Q: What does rev-vdW-DF2 give for the reaction AlH2* + CuI* → AlH2I* + Cu* on Cu(111)?
A: The Cu-I distance in the transition state (breaking bond) is 3.07 Å, the magnitude of the transition state's imaginary frequency (rigid slab) is 47 cm-1 and the net Bader charge on the adsorbate in the transition state is 0.32 e.